First-principles data

Q: What does r²SCAN give for Co diffusion along the (112̄3)[11̄00] symmetric tilt grain boundary in hcp Ru (remark: this method missed its lab check)?
A: The relative energy of substitutional Co, referenced to the most stable Co state there is 0.00 eV, the energy of the Co_Ru–V_Ru pair relative to the most stable Co state there is 1.50 eV and the relative energy of the Co interstitial or interstitialcy, referenced to the most stable Co state there is 1.10 eV.